Simulation summary

| Formula | Space group | Case | Method | Result |
|---|---|---|---|---|
| In2TaAlB8 | P6/mmm | - | PBEsol | lowest optical phonon at the zone centre (negative if imaginary) -57.34 cm⁻¹ |
| RhRuAl2 | Fm-3m | in the unit cell of RhCoAl2 | BEEF-vdW | lowest optical phonon at the zone centre (negative if imaginary) 239.2 cm⁻¹ |
| Ni7Al | I4/mmm | (100) in-plane biaxial strain of +1.5% | PET-OMat-S (machine-learned potential) | lowest optical phonon at the zone centre (negative if imaginary) 136.8 cm⁻¹ |
| SrGaN | P4/nmm | -3% strain along [100], no Poisson relaxation | PBEsol | lowest optical phonon at the zone centre (negative if imaginary) 69.14 cm⁻¹ |
| BaHgAsH | P4/nmm | under biaxial strain of -1.5% in the (001) plane, other dimensions fixed | r2SCAN | lowest optical phonon at the zone centre (negative if imaginary) 11.44 cm⁻¹ |
| LaRuIrGa2 | I-4m2 | - | HSE06 | lowest optical phonon at the zone centre (negative if imaginary) 67.00 cm⁻¹ |
| Na2MgZnAs2 | P-4m2 | - | PET-OMat-S (machine-learned potential) | lowest optical phonon at the zone centre (negative if imaginary) 70.88 cm⁻¹ |
| YAgSe2 | C2 | - | PBEsol | lowest optical phonon at the zone centre (negative if imaginary) 46.97 cm⁻¹; mean electronic relative permittivity 9.627; long-wavelength refractive index (mean over directions) 3.103 |
| Mn3Fe5 | R32 | - | MEAM (force field) | lowest optical phonon at the zone centre (negative if imaginary) 118.3 cm⁻¹ |
| Ti4GaGe | P-6m2 | - | HSE06 | lowest optical phonon at the zone centre (negative if imaginary) 136.1 cm⁻¹ |
| HfTiMnAu | P4mm | - | PBEsol | lowest optical phonon at the zone centre (negative if imaginary) 77.75 cm⁻¹ |
| Cs2SrRuO6 | Fm-3m | - | LDA | lowest optical phonon at the zone centre (negative if imaginary) 86.10 cm⁻¹ |
| PbSnTe2 | R3m | - | LDA | lowest optical phonon at the zone centre (negative if imaginary) 50.10 cm⁻¹ |
| Zr2MoAu | Fm-3m | - | MACE-MPA-0 (machine-learned potential) | lowest optical phonon at the zone centre (negative if imaginary) 131.3 cm⁻¹ |
| ordered MgS0.5Se0.5 | I-42d | - | PBEsol | lowest optical phonon at the zone centre (negative if imaginary) 85.98 cm⁻¹; mean lattice thermal conductivity at 300 K 10.49 W/(m K); lattice thermal conductivity across the c axis at 300 K 10.40 W/(m K); lattice thermal conductivity along the c axis at 300 K 10.65 W/(m K); mean lattice thermal conductivity at 300 K with a single isotope of each element 10.92 W/(m K) |
| WOCl4 | I4 | - | vdW-DF-cx | lowest optical phonon at the zone centre (negative if imaginary) 107.1 cm⁻¹ |